EuMn2AsN (Cmcm)
functional: the free ion's multiplets
μ_eff (free f ion, 300 K): 7.9 μB